Calculated properties

compound  space group  case  theory  remark  theoretical band gap [eV]
VAu3  P63/mmc  (0001) surface, 6.9 Å film  MS-PBEl  not the ground state  0.00
MgTiCuIn  P4mm  (110) surface, 6.4 Å film  r²SCAN  -  0.00
NbRuNiAl  F-43m  -  HSE06  -  0.00
FeMnMo2V4  Pmm2  -  HSE06  -  0.00
InAuTe2(100) surface  P21  13.7 Å film  PBEsol  -  0.37
TaRu3  P63/mmc  (0001) surface, 4.3 Å film  r²SCAN  -  0.00
ordered InP0.75As0.25  -  (11-20) slab, about 10 Å thick ({110} on the underlying cubic axes), with Sb for the outermost As  r2SCAN+D4  -  1.25
ordered W0.5Mo0.5Se0.5Te1.5  Pmn21  2D form, 1 layer  HSEsol  -  1.53